Calculated properties

Q: What does r2SCAN meta-GGA give for silicon incorporated on the nitrogen sublattice (Si_N) (next to 3 Mg and 2 Ta) in Mg2TaN3 [#15] (1/24 substitution)?
A: The unit-cell parameter a is 9.490 angstrom, the lattice parameter b is 6.204 angstrom, the unit-cell parameter c is 5.773 angstrom, the average distance from the dopant site to its 5 nearest neighbors is 2.312 angstrom and the change in cell volume per atom is 2.046 %.

Task: estimate the DFT (PBEsol) result for erbium incorporated on the gadolinium sublattice (Er_Gd) in zircon GdVO4 (1/6 substitution).
Answer: unit-cell parameter a 7.171 angstrom, unit-cell parameter c 6.278 angstrom, average distance from the dopant site to its 8 nearest neighbors 2.358 angstrom and change in cell volume per atom -0.696 %